Simulation summary

We ran DFT (r2SCAN) on Zn at the [11̄0]-tilt Σ11 (113) symmetric grain boundary in fcc Rh (substitutional (Rh replaced), solute loading 8.35 atoms per nm²) and found that its min. Zn-Rh interatomic distance, d_min is 2.51 Å, its nearest-neighbor Zn-Zn distance (shortest) is 2.69 Å, its q_Bader(Zn solute) is 0.44 e and its solute-induced expansion normal to the boundary (relative to the clean boundary) is -0.04 Å.